First-principles data

CH₃N(CH₃)CH₂CH₂ on Al-terminated Ni₂Al₃(10-11) by rev-vdW-DF2 -> shortest C–Al bond length between adsorbate and surface 2.03 angstrom, shortest N–Al bond length between adsorbate and surface 2.16 angstrom, intra-adsorbate C–C bond length 1.52 angstrom, longest carbon-nitrogen bond length in the adsorbate 1.51 angstrom
CH2C(CH)CH2 adsorbed on Al-terminated NiAl(100) by rev-vdW-DF2 -> shortest C–Al bond length between adsorbate and surface 2.04 angstrom, C-H bond length of the adsorbed species 1.10 angstrom, maximum C-C bond length within the adsorbate 1.49 angstrom
CF₂ adsorbed on a clean amorphous Al₂O₃ surface, molecular adsorption, coverage 0.90 nm⁻² by r²SCAN+rVV10 (remark: one small patch, and a learned potential made the glass; at best metastable, as a reacted form is lower in r2SCAN+rVV10) -> shortest bond from adsorbate C to surface Al 1.94 angstrom, shortest bond from adsorbate C to surface O 1.48 angstrom, maximum change in C–F bond length upon adsorption 0.047 angstrom
CH3 adsorbed on Al/Sc-terminated Al3Sc(111) precovered with 2.5 (MeCp) per nm², in-plane cell area 2.03 nm² by rev-vdW-DF2 (remark: the surface itself rearranges; may include a further rebuilding of the surface) -> shortest C–Al bond length between adsorbate and surface 2.11 angstrom, shortest C–Sc bond length between adsorbate and surface 2.63 angstrom, shortest H–Sc bond length between adsorbate and surface 2.23 angstrom, longest carbon-hydrogen bond length in the adsorbate 1.12 angstrom